Calculated properties

DFT (r2SCAN) gives RbMnP (P4/nmm) a spin polarisation of the current along its most favourable direction of 0.0 %, a maximum altermagnetic splitting ΔE_max of 0.00 eV and an average altermagnetic (AM) splitting of opposite-spin bands of 0.000 eV.